Computed values

Q: What does DFT-PBEsol give for an SnS-type monolayer of GeSe (at +1% biaxial strain, relaxed from a polar start) (remark: not checked against measurements)?
A: The armchair lattice parameter aac is 4.111 angstrom, the a_zigzag is 3.983 angstrom, the thickness between the outermost atomic planes is 2.62 angstrom, the polar cation displacement along the armchair direction is 0.280 angstrom, the in-plane dipole moment per unit area (2D polarization) is 300 pC/m and the cation effective charge over the full polar displacement is 5.5 e.

Task: estimate the DFT (LDA) result for a monolayer of GeS isostructural with SnS (εxx = εyy = +1%, geometry optimized from a polar structure) (remark: not checked against measurements).
Answer: armchair lattice parameter aac 4.004 angstrom, a_zigzag 3.752 angstrom, thickness between the outermost atomic planes 2.41 angstrom, polar cation displacement along the armchair direction 0.350 angstrom, in-plane dipole moment per unit area (2D polarization) 363 pC/m and cation effective charge over the full polar displacement 4.9 e

Task: estimate the DFT-r2SCAN result for an SnS-type monolayer of SnTe (at +4% biaxial strain, relaxed from a polar start) (remark: not checked against measurements).
Answer: armchair lattice parameter aac 4.877 angstrom, a_zigzag 4.685 angstrom, thickness between the outermost atomic planes 2.87 angstrom, polar cation displacement along the armchair direction 0.461 angstrom, in-plane dipole moment per unit area (2D polarization) 310 pC/m and cation effective charge over the full polar displacement 4.8 e

Task: estimate the r²SCAN+rVV10 result for a monolayer of SnSe isostructural with SnS (armchair lattice constant changed by -2%, zigzag unchanged, internal coordinates relaxed from a polar input structure) (remark: not checked against measurements).
Answer: armchair lattice parameter aac 4.392 angstrom, a_zigzag 4.176 angstrom, thickness between the outermost atomic planes 2.94 angstrom, polar cation displacement along the armchair direction 0.305 angstrom, in-plane dipole moment per unit area (2D polarization) 271 pC/m and cation effective charge over the full polar displacement 5.1 e